First-principles data

r2SCAN+rVV10 predicts that ScSbSe (P4/nmm) has an E_f of -1.3 eV per atom.
r2SCAN+rVV10 predicts that orthorhombic BaMg2S3 (Immm) has an E_f of -1.9 eV per atom.
r2SCAN+rVV10 predicts that 3R-NbS2 (R3m) has an E_f of -1.2 eV per atom. Experimentally, NbS2 (phase not stated) has a formation enthalpy of -356 kJ/mol, or -1.23 eV/atom (298.15 K).
r2SCAN+rVV10 predicts that tetragonal Sc3Ni2 (P4/mbm) has an E_f of -0.3 eV per atom.